First-principles data

the reaction CH3OH* → CH2OH* + H* on Al-terminated NiAl(100) by harmonic transition-state theory on RPBE//rev-vdW-DF2 -> log10 of the forward rate constant in s⁻¹ at 200 °C -0.8, log10 of the forward rate constant in s⁻¹ at 300 °C 1.4, log10 of the forward rate constant in s⁻¹ at 400 °C 3.0, lg(k_rev/s⁻¹) at 300 °C, site-normalised, unit coverages -3.0, log₁₀ of the surface reaction probability per collision from the gas phase at 300 °C -10.7
a-InGaO (In:Ga = 1:5), O atom (neighbours Ga at 1.92 Å (which has 3 O), In at 2.13 Å (6 O); H at 0.982 Å; 0.98 Å from the defect) at an O vacancy with one H 3.1 Å away (charge 0; as a hydroxyl; the missing O was bonded to 1 In and 2 Ga; the metals nearest to the vacant site are Ga at 1.5 Å, Ga at 1.5 Å, Ga at 3.0 Å, In at 3.0 Å and In at 3.4 Å) by r2SCAN (remark: not checked against measurements; a learned potential made the glass; this form is never the stable one in HSE06) -> contact hyperfine parameter for O-17 -51.0 MHz, ¹⁷O hyperfine principal value (smallest in magnitude) -37.6 MHz, ¹⁷O hyperfine tensor eigenvalue of second-largest magnitude -37.7 MHz, ¹⁷O hyperfine principal value (largest in magnitude) -77.5 MHz
cubic indium(III) oxide, Ga–vacancy defect pair (Ga_In–V_In), In sites: CN = 6 to O, d_avg = 2.19 Å, and CN = 6 to O, d_avg = 2.19 Å, M = 2 μB (q = +1), 1 μB (q = 0) by HSE06 (remark: the same atoms are lower as another defect) -> (+/0) defect level above the top of the valence band 0.83 eV, (+/0) defect level below the bottom of the conduction band 1.78 eV
In on As's site near the interface of HfO2 on In-terminated InAs(001), 1.1 Å into the InAs from interface 2, the lower cation-terminated (001) face of InAs against HfO2, at a site bonded to 4 In by HSE06 (remark: one site in one model; one charge is only metastable; this method missed its lab check) -> -1/-2 CTL referenced to the VBM of amorphous HfO2 2.89 eV, trap depth below the conduction band of amorphous HfO2, -1/-2 transition 2.66 eV
low-cristobalite SiO2(101) carrying 4.9 single (Q³) SiOH groups per 100 Å², reaction O-H* + Ti(NEtMe)4 → O-Ti(NEtMe)3* + HNEtMe (first ligand exchange), 1.63 nm² supercell by r2SCAN+rVV10 -> reaction-induced change in the cell's outward surface dipole, with any gaseous byproduct removed, relative to the surface before the step 0.78 e Å
second transition state in the aqueous oxidation of the Ge-Si bond of Ge(OH)2-Si on an edge of a ten-atom cage cut from silicon and capped with H, as on a (100) face, with Si elsewhere (a cluster model of SiGe) by peracetic acid, 3 further explicit waters, etchant at 1 mol/L, multistep oxidation; at this point: Ge-O forms, Ge-Si breaks and O-O breaks by B3LYP-D4/C-PCM -> interatomic distance r(Ge-Si) for the bond to the departing group 2.574 Å, imag. freq. (abs. value) 79 cm^-1, length of the partially formed Ge-O bond 2.686 Å, bond angle between the attacking and departing groups 40 deg
a-In–Ga–Zn–O with cation ratio In:Ga:Zn = 2:1:3, Zn atom (bonded to 4 O; 3.43 Å from the defect) at an O vacancy (charge +2; the missing O was bonded to 1 In, 1 Ga and 2 Zn; nearest metals Zn at 2.2 Å, Ga at 2.3 Å, Zn at 2.4 Å, In at 2.6 Å and Zn at 3.4 Å) by HSE06 on r2SCAN geometries (remark: such values missed their lab check; a learned potential made the glass; the sign means little, as η is near 1) -> electric quadrupole interaction constant C_Q(⁶⁷Zn) 18.7 MHz
diplatinum silicide (Pt2Si) in I4/mmm, free-standing 0.41 nm thick (112) film, conduction along [1-10] at 300 K, 2 atomic planes thick by PBEsol on rescaled r2SCAN geometries (remark: not checked against measurements) -> Sharvin conductance per unit width 3.50 G₀/nm, G_ballistic/A 0.668 ×10¹⁵ S/m², ballistic conductance per unit area relative to bulk 1.23, fraction of bulk conductivity at the same constant scattering time 0.693
glassy GeSe2, one HF molecule, lowest-energy interstitial site of one cell, centre 2.86 Å from the nearest pristine host atom, shortest contact with the host H···Se 2.14 Å by r2SCAN+rVV10 (remark: not checked against measurements; a learned potential made the glass) -> incorporation energy relative to the isolated gas species (negative if bound) -0.61 eV, ZPE correction to the solution energy 0.05 eV
initially bare GaN(10-10), after replacing 2.0 N per nm² by 3 F each, reaction N(surface) + 3 HF(g) → 3 F(surface) + NH3(g), 0.99 nm² cell by r2SCAN+rVV10 (remark: not checked against measurements) -> avg. reaction energy, zero to current coverage -3.98 eV, interval-averaged reaction energy (coverage from 1.0/nm² to the current coverage) -3.65 eV
H2O2 on Rh(111) in the presence of preadsorbed acac (1.9 ligands/nm²), 1.57 nm² cell, acac: acetylacetonate by rev-vdW-DF2 (remark: an adsorbed state may be short-lived) -> Bader charge on the adsorbate (net) 0.04 e, work function change upon adsorption, ΔΦ -0.14 eV, upper end of the adsorbate's harmonic vibrational spectrum 3188 cm^-1
amorphous Ta2O5, one Kr atom, at one cell's lowest site, centred 3.22 Å from the nearest atom of the undisturbed glass, closest contact Kr to O 3.25 Å, at rest by r2SCAN+rVV10 (remark: a learned potential made the glass) -> highest harmonic vibrational wavenumber of the guest in the rigid glass 80 cm^-1, harmonic wavenumber ν̃ of the 2nd highest guest mode in a rigid glass matrix 60 cm^-1, 3rd highest harmonic frequency from the guest-only partial Hessian 50 cm^-1
Ca,Ta-codoped polar orthorhombic HfO2 (Pca2₁) with 6.25% Ca and 12.5% Ta on the cation sites, cell relaxed to zero stress, single Hf26Ta4Ca2O64 SQS, all units switched together through Pbcm, oxygen penetrating the cation planes by HSE06 on r2SCAN+rVV10 geometries (remark: not checked against measurements) -> ferroelectric switching barrier 184.9 meV per formula unit
7-cation-layer α-Al2O3(0001) slab (corundum, R-3c) in vacuum, indexed with a 4.8 × 4.8 × 13.0 Å unit cell, 2×2 lateral cell, unpassivated faces, 2 Mg at Al sites plus 1 vacant O site per 78 Å² cell, dopants in the innermost layers by r2SCAN+rVV10 (remark: not checked against measurements) -> average ECN of Mg 4.8, mean Mg bond distance 1.965 Å, avg. Mg partial charge (Bader) 1.65 e, min. Mg–Mg pair distance 3.44 Å, distance from the O vacancy to the nearest Mg atom 1.99 Å, change in bond vectors far from the dopant atoms (mean) 0.01 Å
vanadium disilicide (VSi2) in P6_222, He interstitial defect, another low-energy site, He coordinated by 2 V and 2 Si, 1.50 Å from the closest ideal Si lattice site by r2SCAN+rVV10 on rescaled r2SCAN geometries (remark: not checked against measurements) -> ZPE-uncorrected site energy measured from the r2SCAN-preferred helium site (coordination of 1 V and 2 Si) 0.06 eV
the reaction Hf(HF)NF3* → HfNF3* + HF* on Hf/N-terminated HfN(100) by rev-vdW-DF2 (remark: freeing the products takes more than this barrier; a reactant or product has no intact minimum) -> Hf-F bond length in the transition state (breaking bond) 3.72 Å, imaginary frequency of the transition state (magnitude, rigid slab) 43 cm^-1, net charge on the adsorbate at the saddle point (Bader partitioning) -1.51 e, ZPE difference between transition state and initial state 0.00 eV